Task: estimate the transition-state theory on HSE06-D3(BJ)//r2SCAN+rVV10 result for the reaction SiCl4(g) → SiCl3* + Cl* (dissociative adsorption) at two neighbouring top atoms (bare Si and bare Si) on otherwise H-passivated Si(111) surface (in-plane supercell area 1.15 nm²) (remark: r2SCAN+rVV10 missed its lab check on barriers).
Answer: log10(rate/s⁻¹) per free site from the gas at 1 Torr, 400 °C 2.0, log10(rate/s⁻¹) per free site from the gas at 1 Torr, 600 °C 2.0, log10(rate/s⁻¹) per free site from the gas at 1 Torr, 800 °C 2.1, log10(rate/s⁻¹) per free site from the gas at 1 Torr, 1000 °C 2.2, log10(k/s⁻¹) from the adsorbed state at 400 °C 9.0 and log10(k/s⁻¹) from the adsorbed state at 600 °C 9.8

Task: estimate the DFT (r2SCAN) result for cubic W (Im-3m) (stretched along [100], otherwise unconstrained) (remark: this method missed its lab check).
Answer: theoretical tensile strength, taken at the first true-stress peak 32.5 GPa and σ$_{ideal}$/E 0.071

Q: What does PBEsol ΔSCF on r2SCAN+rVV10 geometries give for an F atom (in F4W; bonded to W, and to Al of the surface) of reacted WF6 (split into F4W (on Al and Ru) and 2 × F (on Al and Ru)) on bare RuAl(110) (coverage 1.00 per nm²) (remark: its lab check passed, but had no case like this; other products may be lower)?
A: The binding energy of the F 1s photoemission line (zero at the Fermi level, calibrated using one measured line) is 685.21 eV.

Task: estimate the B2GP-PLYP-D3(BJ)//ωB97X-D3(BJ) result for the gas-phase dissociation NHBr → NBr + H (remark: not checked against measurements).
Answer: bond strength (BDE, 0 K) 3.34 eV

Q: What does LAK on r2SCAN geometries give for a Ga atom (bonded to 4 O; 3.53 Å from the defect) at interstitial H (charge -1; as H on metal; nearest metals Zn at 1.7 Å, In at 1.9 Å, Zn at 3.2 Å, Ga at 3.3 Å and Ga at 3.3 Å) in amorphous In-Ga-Zn oxide (In:Ga:Zn = 1:1:2) (remark: such values missed their lab check; a learned potential made the glass; usually not the lowest form at this charge)?
A: The ⁷¹Ga quadrupole coupling C_Q (eQV_zz/h) is -12.9 MHz.

Task: estimate the transition-state theory on RPBE//r2SCAN+rVV10 result for the reaction GeH4(g) + H* → GeH3* + H2(g) (exchange with a surface group; the molecule's Ge atom gives one of its own H atoms to the leaving group, and takes the surface's) at a surface Si atom on hydrogen-terminated Si(001)-2×1 surface with one germanium atom just beneath the reaction site (in-plane supercell area 2.36 nm²) (remark: not checked against measurements; a lower path may exist).
Answer: log10(rate/s⁻¹) per free site from the gas at 1 Torr, 400 °C -11.5, log10(rate/s⁻¹) per free site from the gas at 1 Torr, 600 °C -7.6, log10(rate/s⁻¹) per free site from the gas at 1 Torr, 800 °C -5.2 and log10(rate/s⁻¹) per free site from the gas at 1 Torr, 1000 °C -3.5

Q: What does HISS give for regular bond between two germanium atoms near the Ge(001)/GeO$_{2}$ interface (1.1 Å into the Ge from interface 1, total charge 0, reaction: Ge-Ge + H2O → Ge-OH + H-Ge) (remark: one path at one site in one model; not checked against measurements)?
A: The forward reaction barrier is 3.00 eV, the reverse energy barrier is 1.38 eV and the reaction energy, ΔE is 1.62 eV.

Task: estimate the r2SCAN+rVV10 result for Sb_5 adsorbed on a 2D h-BN monolayer (most favorable adsorption geometry found, cluster unreacted with the surface) (remark: this method missed its lab check).
Answer: average adatom–adatom binding energy per atom of the cluster, isolated-adatom reference (positive = attractive) 2.07 eV, E$_{detach}$ (one atom to an isolated adatom) 1.45 eV, cluster binding energy per atom with respect to atoms in vacuum (> 0 if bound) 2.23 eV and E_3 + E_2 − E$_{N}$ (adsorbed clusters, N the total number of atoms) 2.34 eV

Q: What does r2SCAN with HSE06 band edges give for Hf on Y's site in YAl3N4 (Cm) (an ordered alloy, in the growth that favours it most, with chemical potentials relative to the elements of -1.27 eV for Hf and -1.03 eV for Y) (remark: the host itself is unstable; the chemical potentials are unsure; not checked against measurements)?
A: The formation energy in the +1 charge state with the Fermi level at the valence band maximum is -3.29 eV, the formation energy in the -1 charge state with the Fermi level at the valence band maximum is 4.90 eV and the E$_{form}$ (E$_{F}$ at midgap) is -1.44 eV.

Task: estimate the RPBE//r2SCAN+rVV10 result for the reaction O-SiPh(OMe)2* + H2O → O-SiPh(OH)(OMe)* + MeOH (co-reactant's ligand exchange; following O-H* + SiPh(OMe)3 → O-SiPh(OMe)2* + MeOH; the grafted Si is bonded to one O of the surface) on α-cristobalite SiO$_{2}$(101) surface with a single-silanol density of 4.9 nm⁻² (in-plane supercell area 1.63 nm²) (remark: not checked against measurements).
Answer: reactant adsorption energy (negative if bound) -0.24 eV, reaction energy from separated reactants to separated products -0.06 eV, reaction energy at the most stable site found, from separated reactants to separated products -0.16 eV, E$_{rxn}$ with the gaseous product still adsorbed, relative to the separated reactants -0.23 eV and desorption energy E$_{des}$ (gaseous product) 0.17 eV

Q: What does ωB97M-V with measured sublimation enthalpies and rev-vdW-DF2's formation energy of the solid give for the reaction 2 Ni(acac)2(g) + 7 Al(CH3)3(g) + 4 H2(g) → Ni2Al3(s) + 4 AlH2(acac)(g) + 21 CH3(g) (acac: acetylacetonate) (remark: this method missed its lab check)?
A: The enthalpy of reaction at 298 K is 27.49 eV.

Task: estimate the transition-state theory on r2SCAN+rVV10 result for the ligand transfer Cl* + Hacac → acac* + HCl, which hands acac to a top Cu atom (originally bonded to 3 Cl) on CuCl(110) slab (1.60 nm² slab cell) (remark: this method missed its lab check on barriers; a lower path may exist; the products lie above the transition state; the whole slab distorted, so it may not be the real surface).
Answer: log10(k/s⁻¹) from the adsorbed state at 150 °C -2.5, log10(k/s⁻¹) from the adsorbed state at 250 °C 0.8 and log10(k/s⁻¹) from the adsorbed state at 350 °C 3.0